First-principles data

[RPBE-D3//r2SCAN+rVV10] Hf(MeCp)2Me(OMe) adsorbed on amorphous SiO2 with 2.1 OSiMe3 and 2.1 OH per nm², coverage 0.69 per nm², intact (remark: not checked against measurements; one small patch, and a learned potential made the glass; the surface is metastable, as it has a lower form): adsorption energy (negative if bound) = -0.93 eV